gaseous AlMe(NHMe), name: methyl(methylamido)aluminium
functional: G0W0@ωB97X-D3(BJ)//ωB97X-D3(BJ)
remark: not checked against measurements
binding energy of occupied level 7 counted down from the HOMO, degenerate levels counted once: 14.4 eV
binding energy of occupied level 8 counted down from the HOMO, degenerate levels counted once: 14.7 eV
binding energy of occupied level 9 counted down from the HOMO, degenerate levels counted once: 14.8 eV
binding energy of occupied level 10 counted down from the HOMO, degenerate levels counted once: 16.2 eV
binding energy of occupied level 11 counted down from the HOMO, degenerate levels counted once: 21.5 eV
binding energy of occupied level 12 counted down from the HOMO, degenerate levels counted once: 21.9 eV

gaseous MnCl2, name: manganese dichloride
functional: G0W0@ωB97X-D3(BJ)//ωB97X-D3(BJ)
remark: not checked against measurements
binding energy of occupied level 7 counted down from the HOMO, degenerate levels counted once: 13.6 eV
binding energy of occupied level 8 counted down from the HOMO, degenerate levels counted once: 14.4 eV
binding energy of occupied level 9 counted down from the HOMO, degenerate levels counted once: 14.6 eV
binding energy of occupied level 10 counted down from the HOMO, degenerate levels counted once: 15.0 eV
binding energy of occupied level 11 counted down from the HOMO, degenerate levels counted once: 24.4 eV

gaseous TeBr, name: tellurium monobromide
functional: G0W0@ωB97X-D3(BJ)//ωB97X-D3(BJ)
remark: not checked against measurements
binding energy of occupied level 7 counted down from the HOMO, degenerate levels counted once: 12.6 eV
binding energy of occupied level 8 counted down from the HOMO, degenerate levels counted once: 18.8 eV
binding energy of occupied level 9 counted down from the HOMO, degenerate levels counted once: 19.7 eV
binding energy of occupied level 10 counted down from the HOMO, degenerate levels counted once: 24.7 eV

gaseous Y(NH2)(NEtMe)2, name: amidobis(ethylmethylamido)yttrium
functional: G0W0@ωB97X-D3(BJ)//ωB97X-D3(BJ)
remark: not checked against measurements
binding energy of occupied level 7 counted down from the HOMO, degenerate levels counted once: 12.1 eV
binding energy of occupied level 8 counted down from the HOMO, degenerate levels counted once: 12.5 eV
binding energy of occupied level 9 counted down from the HOMO, degenerate levels counted once: 13.2 eV
binding energy of occupied level 10 counted down from the HOMO, degenerate levels counted once: 14.2 eV
binding energy of occupied level 11 counted down from the HOMO, degenerate levels counted once: 14.4 eV
binding energy of occupied level 12 counted down from the HOMO, degenerate levels counted once: 14.9 eV

gaseous Ir(CO)2, name: dicarbonyliridium
functional: G0W0@ωB97X-D3(BJ)//ωB97X-D3(BJ)
remark: not checked against measurements
binding energy of occupied level 7 counted down from the HOMO, degenerate levels counted once: 14.8 eV
binding energy of occupied level 8 counted down from the HOMO, degenerate levels counted once: 16.5 eV
binding energy of occupied level 9 counted down from the HOMO, degenerate levels counted once: 17.4 eV
binding energy of occupied level 10 counted down from the HOMO, degenerate levels counted once: 19.4 eV
binding energy of occupied level 11 counted down from the HOMO, degenerate levels counted once: 19.8 eV
binding energy of occupied level 12 counted down from the HOMO, degenerate levels counted once: 35.6 eV

gaseous Ru(allyl)Cl(CO), name: (allyl)(carbonyl)chlororuthenium
functional: G0W0@ωB97X-D3(BJ)//ωB97X-D3(BJ)
remark: not checked against measurements
binding energy of occupied level 7 counted down from the HOMO, degenerate levels counted once: 11.8 eV
binding energy of occupied level 8 counted down from the HOMO, degenerate levels counted once: 12.7 eV
binding energy of occupied level 9 counted down from the HOMO, degenerate levels counted once: 14.3 eV
binding energy of occupied level 10 counted down from the HOMO, degenerate levels counted once: 14.7 eV
binding energy of occupied level 11 counted down from the HOMO, degenerate levels counted once: 15.6 eV
binding energy of occupied level 12 counted down from the HOMO, degenerate levels counted once: 15.7 eV

gaseous PF2Cl, name: chlorodifluorophosphine
functional: G0W0@ωB97X-D3(BJ)//ωB97X-D3(BJ)
binding energy of occupied level 7 counted down from the HOMO, degenerate levels counted once: 19.1 eV

gaseous TiO(OH), name: hydroxooxotitanium
functional: G0W0@ωB97X-D3(BJ)//ωB97X-D3(BJ)
remark: not checked against measurements
binding energy of occupied level 7 counted down from the HOMO, degenerate levels counted once: 29.5 eV

gaseous Ti(NEtMe), name: (ethylmethylamido)titanium
functional: G0W0@ωB97X-D3(BJ)//ωB97X-D3(BJ)
remark: not checked against measurements; a ground state's spin is unsure
binding energy of occupied level 7 counted down from the HOMO, degenerate levels counted once: 12.6 eV
binding energy of occupied level 8 counted down from the HOMO, degenerate levels counted once: 13.4 eV
binding energy of occupied level 9 counted down from the HOMO, degenerate levels counted once: 14.3 eV
binding energy of occupied level 10 counted down from the HOMO, degenerate levels counted once: 14.9 eV
binding energy of occupied level 11 counted down from the HOMO, degenerate levels counted once: 15.3 eV
binding energy of occupied level 12 counted down from the HOMO, degenerate levels counted once: 15.7 eV

gaseous W(C2H4)(CO)4, name: tetracarbonyl(ethylene)tungsten
functional: G0W0@ωB97X-D3(BJ)//ωB97X-D3(BJ)
remark: not checked against measurements
binding energy of occupied level 7 counted down from the HOMO, degenerate levels counted once: 14.5 eV
binding energy of occupied level 8 counted down from the HOMO, degenerate levels counted once: 14.6 eV
binding energy of occupied level 9 counted down from the HOMO, degenerate levels counted once: 15.1 eV
binding energy of occupied level 10 counted down from the HOMO, degenerate levels counted once: 15.2 eV
binding energy of occupied level 11 counted down from the HOMO, degenerate levels counted once: 15.8 eV
binding energy of occupied level 12 counted down from the HOMO, degenerate levels counted once: 15.9 eV

gaseous TeF3, name: tellurium trifluoride
functional: G0W0@ωB97X-D3(BJ)//ωB97X-D3(BJ)
remark: not checked against measurements
binding energy of occupied level 7 counted down from the HOMO, degenerate levels counted once: 15.2 eV
binding energy of occupied level 8 counted down from the HOMO, degenerate levels counted once: 16.0 eV
binding energy of occupied level 9 counted down from the HOMO, degenerate levels counted once: 16.2 eV
binding energy of occupied level 10 counted down from the HOMO, degenerate levels counted once: 16.9 eV
binding energy of occupied level 11 counted down from the HOMO, degenerate levels counted once: 17.3 eV
binding energy of occupied level 12 counted down from the HOMO, degenerate levels counted once: 21.7 eV

gaseous Ru(Me-amd)2, name: bis(N,N'-dimethylacetamidinato)ruthenium
functional: G0W0@ωB97X-D3(BJ)//ωB97X-D3(BJ)
remark: not checked against measurements
binding energy of occupied level 7 counted down from the HOMO, degenerate levels counted once: 7.7 eV
binding energy of occupied level 8 counted down from the HOMO, degenerate levels counted once: 7.7 eV
binding energy of occupied level 9 counted down from the HOMO, degenerate levels counted once: 8.1 eV
binding energy of occupied level 10 counted down from the HOMO, degenerate levels counted once: 9.3 eV
binding energy of occupied level 11 counted down from the HOMO, degenerate levels counted once: 9.4 eV
binding energy of occupied level 12 counted down from the HOMO, degenerate levels counted once: 10.1 eV

gaseous ZrF4(PMe3), name: tetrafluoro(trimethylphosphine)zirconium
functional: G0W0@ωB97X-D3(BJ)//ωB97X-D3(BJ)
remark: not checked against measurements
binding energy of occupied level 7 counted down from the HOMO, degenerate levels counted once: 15.0 eV
binding energy of occupied level 8 counted down from the HOMO, degenerate levels counted once: 15.4 eV
binding energy of occupied level 9 counted down from the HOMO, degenerate levels counted once: 15.7 eV
binding energy of occupied level 10 counted down from the HOMO, degenerate levels counted once: 16.2 eV
binding energy of occupied level 11 counted down from the HOMO, degenerate levels counted once: 18.6 eV
binding energy of occupied level 12 counted down from the HOMO, degenerate levels counted once: 23.3 eV

gaseous NiH2, name: nickel dihydride
functional: G0W0@ωB97X-D3(BJ)//ωB97X-D3(BJ)
remark: not checked against measurements; a ground state's spin is unsure
binding energy of occupied level 7 counted down from the HOMO, degenerate levels counted once: 12.6 eV
binding energy of occupied level 8 counted down from the HOMO, degenerate levels counted once: 13.2 eV
binding energy of occupied level 9 counted down from the HOMO, degenerate levels counted once: 13.9 eV
binding energy of occupied level 10 counted down from the HOMO, degenerate levels counted once: 14.6 eV

gaseous SiF2(SH), name: difluoro(sulfanyl)silicon
functional: G0W0@ωB97X-D3(BJ)//ωB97X-D3(BJ)
remark: not checked against measurements
binding energy of occupied level 7 counted down from the HOMO, degenerate levels counted once: 15.0 eV
binding energy of occupied level 8 counted down from the HOMO, degenerate levels counted once: 15.8 eV
binding energy of occupied level 9 counted down from the HOMO, degenerate levels counted once: 16.2 eV
binding energy of occupied level 10 counted down from the HOMO, degenerate levels counted once: 16.8 eV
binding energy of occupied level 11 counted down from the HOMO, degenerate levels counted once: 17.0 eV
binding energy of occupied level 12 counted down from the HOMO, degenerate levels counted once: 17.0 eV

gaseous ZrCp(NH2), name: amido(cyclopentadienyl)zirconium
functional: G0W0@ωB97X-D3(BJ)//ωB97X-D3(BJ)
remark: not checked against measurements
binding energy of occupied level 7 counted down from the HOMO, degenerate levels counted once: 11.8 eV
binding energy of occupied level 8 counted down from the HOMO, degenerate levels counted once: 13.1 eV
binding energy of occupied level 9 counted down from the HOMO, degenerate levels counted once: 13.4 eV
binding energy of occupied level 10 counted down from the HOMO, degenerate levels counted once: 13.7 eV
binding energy of occupied level 11 counted down from the HOMO, degenerate levels counted once: 15.3 eV
binding energy of occupied level 12 counted down from the HOMO, degenerate levels counted once: 17.5 eV

gaseous NFCl, name: chlorofluoronitrogen
functional: G0W0@ωB97X-D3(BJ)//ωB97X-D3(BJ)
remark: not checked against measurements
binding energy of occupied level 7 counted down from the HOMO, degenerate levels counted once: 14.5 eV
binding energy of occupied level 8 counted down from the HOMO, degenerate levels counted once: 17.1 eV
binding energy of occupied level 9 counted down from the HOMO, degenerate levels counted once: 17.8 eV
binding energy of occupied level 10 counted down from the HOMO, degenerate levels counted once: 18.3 eV
binding energy of occupied level 11 counted down from the HOMO, degenerate levels counted once: 18.8 eV
binding energy of occupied level 12 counted down from the HOMO, degenerate levels counted once: 23.4 eV

gaseous dmamp, name: 1-dimethylamino-2-methyl-2-propoxyl radical
functional: G0W0@ωB97X-D3(BJ)//ωB97X-D3(BJ)
remark: not checked against measurements
binding energy of occupied level 7 counted down from the HOMO, degenerate levels counted once: 12.7 eV
binding energy of occupied level 8 counted down from the HOMO, degenerate levels counted once: 12.8 eV
binding energy of occupied level 9 counted down from the HOMO, degenerate levels counted once: 12.9 eV
binding energy of occupied level 10 counted down from the HOMO, degenerate levels counted once: 13.1 eV
binding energy of occupied level 11 counted down from the HOMO, degenerate levels counted once: 13.3 eV
binding energy of occupied level 12 counted down from the HOMO, degenerate levels counted once: 13.7 eV

gaseous BCl2(NMe3), name: dichloro(trimethylamine)boron
functional: G0W0@ωB97X-D3(BJ)//ωB97X-D3(BJ)
remark: not checked against measurements
binding energy of occupied level 7 counted down from the HOMO, degenerate levels counted once: 12.9 eV
binding energy of occupied level 8 counted down from the HOMO, degenerate levels counted once: 13.1 eV
binding energy of occupied level 9 counted down from the HOMO, degenerate levels counted once: 13.2 eV
binding energy of occupied level 10 counted down from the HOMO, degenerate levels counted once: 14.2 eV
binding energy of occupied level 11 counted down from the HOMO, degenerate levels counted once: 14.5 eV
binding energy of occupied level 12 counted down from the HOMO, degenerate levels counted once: 15.3 eV

gaseous SiCl(NH2)3, name: triaminochlorosilane
functional: G0W0@ωB97X-D3(BJ)//ωB97X-D3(BJ)
binding energy of occupied level 7 counted down from the HOMO, degenerate levels counted once: 14.5 eV
binding energy of occupied level 8 counted down from the HOMO, degenerate levels counted once: 14.9 eV
binding energy of occupied level 9 counted down from the HOMO, degenerate levels counted once: 16.7 eV
binding energy of occupied level 10 counted down from the HOMO, degenerate levels counted once: 17.2 eV
binding energy of occupied level 11 counted down from the HOMO, degenerate levels counted once: 18.1 eV

gaseous Se(CF3)2, name: bis(trifluoromethyl)selenium
functional: G0W0@ωB97X-D3(BJ)//ωB97X-D3(BJ)
binding energy of occupied level 7 counted down from the HOMO, degenerate levels counted once: 17.5 eV
binding energy of occupied level 8 counted down from the HOMO, degenerate levels counted once: 18.6 eV

gaseous BMe3(NH3), name: amminetrimethylboron
functional: G0W0@ωB97X-D3(BJ)//ωB97X-D3(BJ)
binding energy of occupied level 7 counted down from the HOMO, degenerate levels counted once: 16.3 eV
binding energy of occupied level 8 counted down from the HOMO, degenerate levels counted once: 18.5 eV

gaseous MoCl(NH2), name: amidochloromolybdenum
functional: G0W0@ωB97X-D3(BJ)//ωB97X-D3(BJ)
remark: not checked against measurements
binding energy of occupied level 7 counted down from the HOMO, degenerate levels counted once: 11.3 eV
binding energy of occupied level 8 counted down from the HOMO, degenerate levels counted once: 11.7 eV
binding energy of occupied level 9 counted down from the HOMO, degenerate levels counted once: 12.0 eV
binding energy of occupied level 10 counted down from the HOMO, degenerate levels counted once: 12.2 eV
binding energy of occupied level 11 counted down from the HOMO, degenerate levels counted once: 13.9 eV
binding energy of occupied level 12 counted down from the HOMO, degenerate levels counted once: 14.3 eV

gaseous S2Cl2, name: disulfur dichloride
functional: G0W0@ωB97X-D3(BJ)//ωB97X-D3(BJ)
remark: not checked against measurements
binding energy of occupied level 7 counted down from the HOMO, degenerate levels counted once: 20.2 eV
binding energy of occupied level 8 counted down from the HOMO, degenerate levels counted once: 24.1 eV
binding energy of occupied level 9 counted down from the HOMO, degenerate levels counted once: 26.5 eV
binding energy of occupied level 10 counted down from the HOMO, degenerate levels counted once: 27.6 eV

gaseous IF5, name: iodine pentafluoride
functional: G0W0@ωB97X-D3(BJ)//ωB97X-D3(BJ)
binding energy of occupied level 7 counted down from the HOMO, degenerate levels counted once: 19.8 eV

gaseous SiCl2I2, name: dichlorodiiodosilane
functional: G0W0@ωB97X-D3(BJ)//ωB97X-D3(BJ)
binding energy of occupied level 7 counted down from the HOMO, degenerate levels counted once: 12.6 eV
binding energy of occupied level 8 counted down from the HOMO, degenerate levels counted once: 14.0 eV
binding energy of occupied level 9 counted down from the HOMO, degenerate levels counted once: 14.8 eV
binding energy of occupied level 10 counted down from the HOMO, degenerate levels counted once: 17.4 eV

gaseous Nb(NtBu)Cl3, name: (tert-butylimido)trichloroniobium
functional: G0W0@ωB97X-D3(BJ)//ωB97X-D3(BJ)
remark: not checked against measurements
binding energy of occupied level 7 counted down from the HOMO, degenerate levels counted once: 13.3 eV
binding energy of occupied level 8 counted down from the HOMO, degenerate levels counted once: 13.6 eV
binding energy of occupied level 9 counted down from the HOMO, degenerate levels counted once: 14.4 eV
binding energy of occupied level 10 counted down from the HOMO, degenerate levels counted once: 15.7 eV
binding energy of occupied level 11 counted down from the HOMO, degenerate levels counted once: 16.0 eV
binding energy of occupied level 12 counted down from the HOMO, degenerate levels counted once: 18.2 eV

gaseous Ni(CO)2(SMe2), name: dicarbonyl(dimethyl sulfide)nickel
functional: G0W0@ωB97X-D3(BJ)//ωB97X-D3(BJ)
remark: not checked against measurements
binding energy of occupied level 7 counted down from the HOMO, degenerate levels counted once: 12.5 eV
binding energy of occupied level 8 counted down from the HOMO, degenerate levels counted once: 13.5 eV
binding energy of occupied level 9 counted down from the HOMO, degenerate levels counted once: 14.2 eV
binding energy of occupied level 10 counted down from the HOMO, degenerate levels counted once: 14.9 eV
binding energy of occupied level 11 counted down from the HOMO, degenerate levels counted once: 15.1 eV
binding energy of occupied level 12 counted down from the HOMO, degenerate levels counted once: 15.2 eV

gaseous Nb(SH)3, name: tris(sulfanyl)niobium
functional: G0W0@ωB97X-D3(BJ)//ωB97X-D3(BJ)
remark: not checked against measurements
binding energy of occupied level 7 counted down from the HOMO, degenerate levels counted once: 11.1 eV
binding energy of occupied level 8 counted down from the HOMO, degenerate levels counted once: 11.5 eV
binding energy of occupied level 9 counted down from the HOMO, degenerate levels counted once: 11.7 eV
binding energy of occupied level 10 counted down from the HOMO, degenerate levels counted once: 14.1 eV
binding energy of occupied level 11 counted down from the HOMO, degenerate levels counted once: 14.3 eV
binding energy of occupied level 12 counted down from the HOMO, degenerate levels counted once: 21.9 eV

gaseous Cu(acac)2, name: bis(acetylacetonato)copper
functional: G0W0@ωB97X-D3(BJ)//ωB97X-D3(BJ)
remark: not checked against measurements
binding energy of occupied level 7 counted down from the HOMO, degenerate levels counted once: 10.5 eV
binding energy of occupied level 8 counted down from the HOMO, degenerate levels counted once: 10.7 eV
binding energy of occupied level 9 counted down from the HOMO, degenerate levels counted once: 10.8 eV
binding energy of occupied level 10 counted down from the HOMO, degenerate levels counted once: 10.9 eV
binding energy of occupied level 11 counted down from the HOMO, degenerate levels counted once: 11.0 eV
binding energy of occupied level 12 counted down from the HOMO, degenerate levels counted once: 11.3 eV

gaseous CHF2CH2, name: 2,2-difluoroethyl radical
functional: G0W0@ωB97X-D3(BJ)//ωB97X-D3(BJ)
remark: not checked against measurements
binding energy of occupied level 7 counted down from the HOMO, degenerate levels counted once: 17.9 eV
binding energy of occupied level 8 counted down from the HOMO, degenerate levels counted once: 18.7 eV
binding energy of occupied level 9 counted down from the HOMO, degenerate levels counted once: 19.2 eV
binding energy of occupied level 10 counted down from the HOMO, degenerate levels counted once: 21.5 eV
binding energy of occupied level 11 counted down from the HOMO, degenerate levels counted once: 22.0 eV
binding energy of occupied level 12 counted down from the HOMO, degenerate levels counted once: 24.9 eV

gaseous Si(allyl)F3, name: (allyl)trifluorosilane
functional: G0W0@ωB97X-D3(BJ)//ωB97X-D3(BJ)
binding energy of occupied level 7 counted down from the HOMO, degenerate levels counted once: 16.0 eV
binding energy of occupied level 8 counted down from the HOMO, degenerate levels counted once: 16.0 eV
binding energy of occupied level 9 counted down from the HOMO, degenerate levels counted once: 16.7 eV
binding energy of occupied level 10 counted down from the HOMO, degenerate levels counted once: 16.8 eV
binding energy of occupied level 11 counted down from the HOMO, degenerate levels counted once: 17.4 eV
binding energy of occupied level 12 counted down from the HOMO, degenerate levels counted once: 18.2 eV